U₂PtC₂ (space group I4/mmm, No. 139) by r²SCAN -> bulk elastic modulus 159 GPa
Sr₆N₃I₂Br (space group P3̄m1, No. 164) by r²SCAN -> bulk elastic modulus 47 GPa
Li₃Ni₇P₄ (space group C2/m, No. 12) by r²SCAN -> bulk elastic modulus 141 GPa
CoSnF6 (space group R-3) by r²SCAN -> bulk elastic modulus 26 GPa
RaNb₈O₁₄ (space group Pbam, No. 55) by r²SCAN -> bulk elastic modulus 191 GPa
K3Zn2F7 (space group I4/mmm) by r²SCAN -> bulk elastic modulus 63 GPa
scandium oxysulfide (space group P6₃/mmc, No. 194) by r²SCAN -> bulk elastic modulus 151 GPa
Ca₂LaN₂ (space group R3̄m, No. 166) by GGA-PBEsol -> bulk elastic modulus 49 GPa